Computed values

According to r²SCAN, Bi3Sb2Te2(100) surface (C2/m) (14.4 Å thick) has a D(E) averaged from about 0.2 eV below to about 0.2 eV above E_F of 0.300 states/eV per atom. According to r²SCAN, the (100) surface of YB2C (Pbam) (6.7 Å film) has a D(E) averaged from about 0.2 eV below to about 0.2 eV above E_F of 0.150 states/eV per atom. At the GGA-PBEsol level, SrCa2Ga (P4/mmm) shows a D(E) averaged from about 0.2 eV below to about 0.2 eV above E_F of 1.010 states/eV per atom, an average v_F of 3.274 10⁵ m/s, a Voigt–Reuss–Hill shear modulus of 13.90 GPa, a Young's modulus (Voigt–Reuss–Hill average) of 34.57 GPa, an elastic tensor component C11 of 44.67 GPa and an elastic tensor component C12 of 7.58 GPa. At the r²SCAN+rVV10 level, Ti2CrIr(110) surface (Fm-3m) (4.3 Å thick) shows a D(E) averaged from about 0.2 eV below to about 0.2 eV above E_F of 0.833 states/eV per atom, a spin polarisation in the vicinity of the Fermi level of -6.83 % and a maximum atom-resolved spin moment of 3.594 Bohr magnetons. According to GGA-PBEsol, the (10-10) surface of Mg2Ga (P-62m) (18.7 Å film) has a D(E) averaged from about 0.2 eV below to about 0.2 eV above E_F of 0.401 states/eV per atom. According to r²SCAN, the (101) surface of HfSb2 (I4/mcm) (11.3 Å film) has a D(E) averaged from about 0.2 eV below to about 0.2 eV above E_F of 0.365 states/eV per atom. At the SOGGA level, a (001) surface slab of Mg5TiIr6 (thickness ≈ 13 Å, indexed as {110} in the underlying cubic cell, In substituted for the outermost Mg) shows a D(E) averaged from about 0.2 eV below to about 0.2 eV above E_F of 0.524 states/eV per atom. At the r²SCAN level, BaIrGe (P4/nmm) shows a D(E) averaged from about 0.2 eV below to about 0.2 eV above E_F of 0.627 states/eV per atom.